La/Ta co-doped tetragonal HfO2 (P42/nmc) with 12.5% La and 12.5% Ta on the cation sites (relaxed lattice parameters and positions (zero stress), one Hf24La4Ta4O64 SQS, no configurational averaging) was studied in LDA (remark: the same calculation in r2SCAN+rVV10 missed its lab check; the polar phase is strongly distorted; the tetragonal cell is distorted, and is tetragonal only on average), where its energy relative to the polar Pca21 phase equals -1.2 meV per formula unit.

Within HSE06 on r2SCAN+rVV10 geometries, tetragonal (P42/nmc) Hf0.5Zr0.5O2 with Ti on 6.25% of the cation sites (stress-free, one quasi-random Hf15Zr15Ti2O64 cell) (remark: the same calculation in r2SCAN+rVV10 missed its lab check) is found to have an energy relative to the polar Pca21 phase of 37.4 meV per formula unit.

monoclinic (P21/c) ZrO2 with Gd on 3.12% of cation sites and F on 1.56% of anion sites (relaxed lattice parameters and positions (zero stress), one Zr31GdO63F SQS, no configurational averaging) was studied in r2SCAN (remark: not checked against measurements), where its energy relative to the polar Pca21 phase equals -45.8 meV per formula unit.

Within r2SCAN, m-Hf0.5Zr0.5O2 (P21/c) (relaxed lattice parameters and positions (zero stress), one Hf16Zr16O64 SQS, no configurational averaging) (remark: not checked against measurements) is found to have an energy relative to the polar Pca21 phase of -55.7 meV per formula unit.

Within HSE06 on r2SCAN+rVV10 geometries, tetragonal (P42/nmc) Hf0.5Zr0.5O2 with Gd on 3.12% of the cation sites and F on 1.56% of the anion sites (stress-free, one quasi-random Zr16Hf15GdO63F cell) (remark: the same calculation in r2SCAN+rVV10 missed its lab check) is found to have an energy relative to the polar Pca21 phase of 52.7 meV per formula unit.

Within r2SCAN+rVV10, antipolar orthorhombic (Pbca) ZrO2 with Y on 12.5% of the cation sites and compensating vacancies on 3.12% of the O sites, with the dopants filling adjacent cation planes in turn, normal to the polar phase's b axis (Zr28Y4O62 cell at its equilibrium lattice parameters) (remark: not checked against measurements; the polar phase is strongly distorted) is found to have an energy relative to the polar Pca21 phase of -1.9 meV per formula unit.

antipolar orthorhombic (Pbca) ZrO2 with Al on 6.25% of the cation sites and compensating vacancies on 1.56% of the O sites (stress-free, one quasi-random Zr30Al2O63 cell) was studied in HSE06 on r2SCAN+rVV10 geometries (remark: not checked against measurements), where its energy relative to the polar Pca21 phase equals 15.7 meV per formula unit.

Within r2SCAN+rVV10, Ga:Hf0.5Zr0.5O2 in the antipolar Pbca phase, 18.8 cation% Ga, with compensating V_O on 4.69% of O sites (relaxed lattice parameters and positions (zero stress), one Hf13Zr13Ga6O61 SQS, no configurational averaging) (remark: not checked against measurements) is found to have an energy relative to the polar Pca21 phase of -10.3 meV per formula unit.

Within HSE06 on r2SCAN+rVV10 geometries, Hf0.5Zr0.5O2 in the tetragonal P42/nmc phase with 18.8% germanium substitution on the cation sublattice (relaxed lattice parameters and positions (zero stress), one Hf13Zr13Ge6O64 SQS, no configurational averaging) (remark: the same calculation in r2SCAN+rVV10 missed its lab check; the polar phase is strongly distorted; the tetragonal cell is distorted, and is tetragonal only on average) is found to have an energy relative to the polar Pca21 phase of -35.4 meV per formula unit.

P42/nmc tetragonal Hf0.5Zr0.5O2, Ca on 6.25% of cation sites, compensating O vacancies on 3.12% of O sites (relaxed lattice parameters and positions (zero stress), one Hf15Zr15Ca2O62 SQS, no configurational averaging) was studied in LDA (remark: the same calculation in r2SCAN+rVV10 missed its lab check; the tetragonal cell is distorted, and is tetragonal only on average), where its energy relative to the polar Pca21 phase equals -29.4 meV per formula unit.

Within HSE06 on r2SCAN+rVV10 geometries, orthorhombic antipolar HfO2 (space group No. 61, Pbca) containing yttrium on 12.5% and tantalum on 12.5% of its cation sites (relaxed lattice parameters and positions (zero stress), one Hf24Y4Ta4O64 SQS, no configurational averaging) (remark: not checked against measurements) is found to have an energy relative to the polar Pca21 phase of -9.5 meV per formula unit.

Sc:HfO2 in the antipolar Pbca phase, 6.25 cation% Sc, with compensating V_O on 1.56% of O sites (relaxed lattice parameters and positions (zero stress), one Hf30Sc2O63 SQS, no configurational averaging) was studied in r2SCAN+rVV10 (remark: not checked against measurements), where its energy relative to the polar Pca21 phase equals -15.7 meV per formula unit.

Within HSE06 on r2SCAN+rVV10 geometries, tetragonal (P42/nmc) Hf0.5Zr0.5O2 with Cd on 9.38% of the cation sites and compensating vacancies on 4.69% of the O sites (stress-free, one quasi-random Zr15Hf14Cd3O61 cell) (remark: the same calculation in r2SCAN+rVV10 missed its lab check; the polar phase is strongly distorted; a more distorted form of the stress-free polar phase is lower; the tetragonal cell is distorted, and is tetragonal only on average) is found to have an energy relative to the polar Pca21 phase of -46.3 meV per formula unit.

orthorhombic antipolar Hf0.5Zr0.5O2 (space group No. 61, Pbca) containing uncompensated oxygen vacancies on 1.56% of the O sublattice (relaxed lattice parameters and positions (zero stress), one Hf16Zr16O63 SQS, no configurational averaging) was studied in PBEsol (remark: not checked against measurements), where its energy relative to the polar Pca21 phase equals -15.7 meV per formula unit.

Within HSE06 on r2SCAN+rVV10 geometries, orthorhombic antipolar ZrO2 (space group No. 61, Pbca) containing scandium on 12.5% and niobium on 12.5% of its cation sites (relaxed lattice parameters and positions (zero stress), one Zr24Sc4Nb4O64 SQS, no configurational averaging) (remark: not checked against measurements) is found to have an energy relative to the polar Pca21 phase of -5.0 meV per formula unit.

antipolar orthorhombic (Pbca) HfO2 with Y on 6.25% of the cation sites and compensating vacancies on 1.56% of the O sites, with the dopants filling adjacent cation planes in turn, normal to the polar phase's b axis (Hf30Y2O63 cell at its equilibrium lattice parameters) was studied in r2SCAN+rVV10 (remark: not checked against measurements), where its energy relative to the polar Pca21 phase equals -16.7 meV per formula unit.

Within LDA, tetragonal (P42/nmc) Hf0.5Zr0.5O2 with Gd on 12.5% of the cation sites and Nb on 12.5% of the cation sites (stress-free, one quasi-random Hf12Zr12Gd4Nb4O64 cell) (remark: the same calculation in r2SCAN+rVV10 missed its lab check) is found to have an energy relative to the polar Pca21 phase of -18.6 meV per formula unit.

Within r2SCAN, antipolar orthorhombic (Pbca) HfO2 with Y on 6.25% of the cation sites, compensating vacancies on 1.56% of the O sites and uncompensated vacancies on 1.56% of the O sites (stress-free, one quasi-random Hf30Y2O62 cell) (remark: not checked against measurements) is found to have an energy relative to the polar Pca21 phase of -7.5 meV per formula unit.

Within PBEsol, Lu/Nb co-doped tetragonal HfO2 (P42/nmc) with 12.5% Lu and 12.5% Nb on the cation sites (relaxed lattice parameters and positions (zero stress), one Hf24Lu4Nb4O64 SQS, no configurational averaging) (remark: the same calculation in r2SCAN+rVV10 missed its lab check) is found to have an energy relative to the polar Pca21 phase of 26.5 meV per formula unit.

Within r2SCAN, orthorhombic antipolar ZrO2 (space group No. 61, Pbca) containing gadolinium on 12.5% and tantalum on 12.5% of its cation sites (relaxed lattice parameters and positions (zero stress), one Zr24Gd4Ta4O64 SQS, no configurational averaging) (remark: not checked against measurements) is found to have an energy relative to the polar Pca21 phase of -5.9 meV per formula unit.

monoclinic P21/c ZrO2 with 6.25% cation-site Zn doping and 3.12% of O sites vacant for charge compensation (relaxed lattice parameters and positions (zero stress), one Zr30Zn2O62 SQS, no configurational averaging) was studied in r2SCAN+rVV10 (remark: not checked against measurements), where its energy relative to the polar Pca21 phase equals -36.3 meV per formula unit.

P42/nmc-phase HfO2 with 6.25% Al and 3.12% Ti cation substitution, compensated by vacancies on 1.56% of the O sites (relaxed lattice parameters and positions (zero stress), one Hf29Al2TiO63 SQS, no configurational averaging) was studied in LDA (remark: the same calculation in r2SCAN+rVV10 missed its lab check; the tetragonal cell is distorted, and is tetragonal only on average), where its energy relative to the polar Pca21 phase equals -2.9 meV per formula unit.

Within r2SCAN+rVV10, monoclinic P21/c ZrO2 with 12.5% cation-site Nd doping and 3.12% of O sites vacant for charge compensation (relaxed lattice parameters and positions (zero stress), one Zr28Nd4O62 SQS, no configurational averaging) (remark: not checked against measurements; the polar phase is strongly distorted) is found to have an energy relative to the polar Pca21 phase of 3.9 meV per formula unit.

Within HSE06 on r2SCAN+rVV10 geometries, orthorhombic Pbca (antipolar) ZrO2 doped with Ge at a 6.25% cation-site fraction and made O-deficient by uncompensated vacancies on 1.56% of O sites (relaxed lattice parameters and positions (zero stress), one Zr30Ge2O63 SQS, no configurational averaging) (remark: not checked against measurements) is found to have an energy relative to the polar Pca21 phase of 4.4 meV per formula unit.